r²SCAN gives ordered InP0.25As0.75 (space group R3m) an a of 4.284 Å and a lattice constant c of 41.95 Å.
PBE+D3(BJ) predicts that Mo4ReS10 (space group Cm) (remark: doubtful) has a density of states within about 0.4 eV of the Fermi energy of 0.286 states/eV per atom.
r²SCAN predicts that CoCl2 (space group C2/m) has a max. atomic spin moment ms of 2.613 μ_B. When CoCl2 (rhombohedral, R-3m) is measured, the ordered moment is 3.1 μB (for Co, neutron diffraction).
WC gives the (0 0 1) face of gamma-TiCu (d_slab = 5.8 Å) a density of states within about 0.2 eV of the Fermi energy of 2.272 states/eV per atom.